{"compound": "first transition state in the aqueous cleavage of the Si-C bond of SiF3-CH3 (a cluster model of a low-k organosilicate) by water (helped by ethylenediamine)", "system": "3 further explicit waters, etchant at 1 mol/L, associative path; at this point: Si-O forms and H transfer", "method": "ωB97M-V/SMD//B3LYP-D4", "Wiberg bond order between the central Si and the leaving C": 0.85, "partial charge on the central Si from IAO population analysis [e]": 2.00, "IAO charge on the leaving C [e]": -0.95, "Si-O WBO (bond being formed)": 0.06}
{"compound": "second transition state in the aqueous cleavage of the Si-C bond of SiF3-CH2SiH3 (a cluster model of SiC or SiCO) by OH⁻", "system": "3 further explicit waters, etchant at 1 mol/L, associative path; at this point: Si-O forms, Si-C breaks and H transfer", "method": "ωB97M-V/SMD//B3LYP-D4", "Wiberg bond order between the central Si and the leaving C": 0.32, "partial charge on the central Si from IAO population analysis [e]": 1.94, "IAO charge on the leaving C [e]": -1.10, "Si-O WBO (bond being formed)": 0.42}
{"compound": "first transition state in the aqueous cleavage of the Si-C bond of SiF3-CH3 (a cluster model of a low-k organosilicate) by OH⁻", "system": "6 further explicit waters, etchant at 1 mol/L, associative path; at this point: Si-O forms and H transfer", "method": "ωB97M-V/SMD//B3LYP-D4", "Wiberg bond order between the central Si and the leaving C": 0.85, "partial charge on the central Si from IAO population analysis [e]": 2.01, "IAO charge on the leaving C [e]": -0.96, "Si-O WBO (bond being formed)": 0.03}
{"compound": "second transition state in the aqueous cleavage of the Si-C bond of SiF3-CH3 (a cluster model of a low-k organosilicate) by water (helped by NH3)", "system": "3 further explicit waters, etchant at 1 mol/L, associative path; at this point: Si-O forms, Si-C breaks and H transfer", "method": "ωB97M-V/SMD//B3LYP-D4", "Wiberg bond order between the central Si and the leaving C": 0.37, "partial charge on the central Si from IAO population analysis [e]": 1.93, "IAO charge on the leaving C [e]": -0.91, "Si-O WBO (bond being formed)": 0.39}